Computed values

* the reaction Al(CH3)2Cl* → Al(CH3)2* + Cl* on Mo(321): harmonic transition-state theory on r²SCAN+rVV10//rev-vdW-DF2 (remark: the same calculation in rev-vdW-DF2 missed its lab check on barriers; it probably has a faster way to split; no saddle, as the path falls straight to the products) 300 °C reverse rate constant per site at unit coverages, log10(k/s⁻¹) 5.8, log10 of the fraction of gas-phase collisions with the surface that lead to reaction at 300 °C 0.0
* SiHI* → SiI* + H* on the Si-terminated (10-11) surface of hexagonal MoSi2: harmonic transition-state theory on optB88-vdW//rev-vdW-DF2 (remark: the same calculation in rev-vdW-DF2 missed its lab check on barriers; no saddle was found on the path) 300 °C reverse rate constant per site at unit coverages, log10(k/s⁻¹) 8.3